First-principles data

Formula; Symmetry; Method; Remark; ΔH_mix relative to CsRbNa₄As₂ (Pmm2) and CsRbNa₄P₂ (Pmm2) [meV/atom]
Na₈Rb₂Cs₂AsP₃; Fmm2, no. 42; r2SCAN+D3(BJ); doubtful: it includes the strain energy of another functional's geometry; -0.528